According to r2SCAN meta-GGA, the (211) surface of La6Ni6P17 (I-43m) (ending in 2 La over Ni2P) has a work function of 3.8 eV.
In experiments on ZnSe (F-43m), the electron affinity is 3.9 eV. According to r2SCAN meta-GGA, the (100) surface of zinc-blende ZnSe (F-43m) (ending in half a plane of Zn over Se, from the bulk band edges) has an electron affinity of 3.8 eV.
At the r2SCAN meta-GGA level, the (100) PdBaF4 surface (I4/mcm, No. 140) (terminated by 2 F, with BaPd beneath) shows a tensile surface stress averaged over directions of 0.1 N/m.
According to PBE0, Ge on Al's site next to Ti on Al's site in wurtzite AlN (P63mc) has a binding energy (positive if they attract) (Ge_Al(+1) + Ti_Al(+1) → Ge_Al–Ti_Al(+2)) of -0.57 eV, a binding energy (positive if they attract) (Ge_Al(+1) + Ti_Al(0) → Ge_Al–Ti_Al(+1)) of 0.09 eV, a binding energy (positive if they attract) (Ge_Al(-1) + Ti_Al(0) → Ge_Al–Ti_Al(-1)) of 0.78 eV and a binding energy (positive if they attract) (Ge_Al(-1) + Ti_Al(-1) → Ge_Al–Ti_Al(-2)) of 0.22 eV.
According to r2SCAN with HSE06 band edges, monoclinic Ga2S3 (Cc) (remark: only lower bounds) has a p type limit above valence band of 0.15 eV and a n type limit below conduction band of 0.21 eV.
At the r2SCAN meta-GGA level, the (100) Sc5Cu5O13 surface (P1, No. 1) (Cu-terminated, with O beneath and, on the other side, O-terminated, with Sc beneath) shows a mean surface energy of 1.28 J/m² and a mean tensile surface stress averaged over directions of 0.1 N/m.
At the r2SCAN meta-GGA level, the (0001) GaInO3 surface (R-3, No. 148) (Ga-terminated, with 3 O beneath) shows a surface energy of 1.2 J/m².
According to r2SCAN meta-GGA, the (110) WTa3 surface (Cmcm, No. 63) (TaW-terminated, with 2 Ta beneath) has an outer atoms move out from slab middle (W) of -0.27 Å and an outer atoms move out from slab middle (Ta) of -0.12 Å.
At the r2SCAN+rVV10 level, ThTl4S4 (C2/m, No. 12) shows a nearest neighbours (Th–S) of 2.76 Å and a nearest neighbours (Tl–S) of 2.91 Å.
According to r2SCAN meta-GGA, the (110) Co3Y2Si5 surface (Ibam, No. 72) (Si-terminated, with 2 Co beneath) has a work function of 4.7 eV.
According to r2SCAN meta-GGA, a dilute solid solution of silicon in CrHfP (Pnma, No. 62) (remark: it replaces P; with a chemical potential of -2.32 eV for the replaced atom) has a heat of solution from its element of -1.46 eV.
At the PBE0 level, Y on La's site next to a vacancy of La in hexagonal La2O3 (P-3m1) (remark: the host may rearrange around Y_La–v_La(0); the host may rearrange around v_La(0)) shows a binding energy (positive if they attract) (Y_La(0) + v_La(0) → Y_La–v_La(0)) of 0.24 eV.
According to r2SCAN+rVV10, FeCoTe4 (P2/m, No. 10) has a sizes of spin moments (with spin-orbit coupling, Fe) of 2.39 μB.
At the DD-RSH-CAM level, a Mg atom occupying a Ga lattice site in Al2GaSb3 (Cc, No. 9) shows a transition level above valence band (0/-1) of 0.03 eV and a transition level below conduction band (0/-1) of 1.61 eV.
According to r2SCAN+rVV10, the (110) surface of GaAlSb2 (I-42d) (ending in GaAlSb2 over GaAlSb2, from the bulk band edges) has an electron affinity of 3.8 eV.
At the r2SCAN+rVV10 level, a neutral Ge vacancy in α-GeSe (Pnma, No. 62) (Ge-rich) shows a unrelaxed formation energy of 1.66 eV and a change of net moment of 0.0 μB.
According to r2SCAN+rVV10, the (20-1) PdSr2Sb2 surface (C2/m, No. 12) (Sb-terminated, with Sr beneath) has a work function of 3.4 eV.
According to r2SCAN with HSE06 band edges, a Sc atom occupying a Mg lattice site in AlMgLa3S7 (P6_3, No. 173) has an emission width at 300 K (hole capture at charge 0) of 0.35 eV.
According to r2SCAN+rVV10 with HSE06 band edges, an interstitial H atom in Ga2TeS2 (I4_1md, No. 109) has a transition level above valence band (+1/-1) of 1.81 eV and a transition level below conduction band (+1/-1) of 1.21 eV.
According to r2SCAN meta-GGA, a dilute solid solution of palladium in Rh3La4 (I-43d, No. 220) (remark: it replaces Rh) has a heat of solution at saturation of -0.02 eV and a change of volume of 4.1 Å³ per solute atom.
At the r2SCAN+rVV10 with HSE06 band edges level, a Mg-on-Hg antisite in Hg2MgS3 (Cmc2_1, No. 36) (in the growth that favours it most) shows a formation energy with Fermi level at valence band top (charge +2) of 0.57 eV and a formation energy with Fermi level at valence band top (charge 0) of -0.03 eV.
According to HSE06 hybrid DFT, the (100) CdAs2 surface (I4_122, No. 98) (terminated by 2 As, with As beneath, from the bulk band edges) has an electron affinity of 4.6 eV.
According to r2SCAN with HSE06 band edges, a F atom occupying a Te lattice site in Zn5TeSe4 (I-4m2, No. 119) has a transition level above valence band (+1/-1) of 1.40 eV and a transition level below conduction band (+1/-1) of 0.67 eV.
According to HSE06 hybrid DFT, Pt(i) diffusion in zincblende BN (F-43m, No. 216) (q=0) has a migration barrier (in all three dimensions) of 4.15 eV.
At the r2SCAN+rVV10 level, the (101) surface of BiSbS3 (Pnma) (ending in S over S) shows a filled surface states above valence top of 0.24 eV and a tensile surface stress averaged over directions of 0.1 N/m.
According to r2SCAN meta-GGA, the (001) Ti3HfN surface (Pmn2_1, No. 31) (terminated by half a plane of N, with HfTi3 beneath) has a work function of 4.5 eV.
According to r2SCAN meta-GGA, SnCa2O4 (Pbam, No. 55) has a nearest neighbours (Sn–O) of 2.03 Å and a nearest neighbours (Ca–O) of 2.35 Å.
According to r2SCAN with HSE06 band edges, Cl on S's site in FeAsS (P21/c) has a transition level above valence band (+1/0) of 0.68 eV and a transition level below conduction band (+1/0) of 0.60 eV.
At the r2SCAN+rVV10 level, the (102) CuBiSe2 surface (Pnma, No. 62) (Se-terminated, with 2 Cu beneath) shows a surface energy of 0.5 J/m².
According to HSE06 hybrid DFT, the (100) Sr3SiO5 surface (P4/ncc, No. 130) (Sr-terminated, with O beneath, from the bulk band edges) has an ionization potential of 4.4 eV.
At the HSE06 hybrid DFT level, V(O)-mediated Cl(O) diffusion in tetragonal TiSrO3 (q=+3) (remark: The guest and the vacancy have formal charges of one sign, so they may repel, and be kept together only by the definition; this method missed its lab check) shows a migration barrier (in all three dimensions) of 0.56 eV.
At the CCSD(T) embedded in RPA+ level, Al(i) diffusion in rutile TiO2 (q=+3) (remark: this method missed its lab check) shows a migration barrier (along [0 0 1]) of 0.31 eV.